According to r²SCAN, monoclinic ZnGeAsP (space group Cc) has an electronic dielectric permittivity ε$_{el}$ (r2SCAN meta-GGA) of 11.81. At the r²SCAN level, hexagonal Tl$_2$HfSi$_3$O$_9$ (space group P6$_3$/m) shows an electronic dielectric permittivity ε$_{el}$ (r2SCAN meta-GGA) of 3.48. According to r²SCAN, MoTe3O9 (space group R-3) has an electronic dielectric permittivity ε$_{el}$ (r2SCAN meta-GGA) of 5.26. According to r²SCAN, monoclinic MgTi$_2$Ge$_2$O$_9$ (space group C2/c) has an electronic dielectric permittivity ε$_{el}$ (r2SCAN meta-GGA) of 4.83. According to r²SCAN, cubic CaO$_2$ (space group Pa$\bar{3}$) has an electronic dielectric permittivity ε$_{el}$ (r2SCAN meta-GGA) of 3.03. According to r²SCAN, Cd4SeS3 (space group P-43m) has an electronic dielectric permittivity ε$_{el}$ (r2SCAN meta-GGA) of 5.74. According to r²SCAN, monoclinic RaSiO$_3$ (space group C2/c) has an electronic dielectric permittivity ε$_{el}$ (r2SCAN meta-GGA) of 2.69. According to r²SCAN, trigonal Ga$_2$Si$_2$As$_2$TeSe (space group P3m1) has an electronic dielectric permittivity ε$_{el}$ (r2SCAN meta-GGA) of 9.07. At the r²SCAN level, Cs8AuTl3In8 (space group R-3c) shows an electronic dielectric permittivity ε$_{el}$ (r2SCAN meta-GGA) of 9.35. According to r²SCAN, rhombohedral CoAl(BO$_3$)$_2$ (space group R32) has an electronic dielectric permittivity ε$_{el}$ (r2SCAN meta-GGA) of 4.50. According to r²SCAN, orthorhombic RaAg$_2$GeO$_4$ (space group I222) has an electronic dielectric permittivity ε$_{el}$ (r2SCAN meta-GGA) of 4.41. According to r²SCAN, orthorhombic CH$_2$B$_3$N$_3$ (space group Pmm2) has an electronic dielectric permittivity ε$_{el}$ (r2SCAN meta-GGA) of 3.55.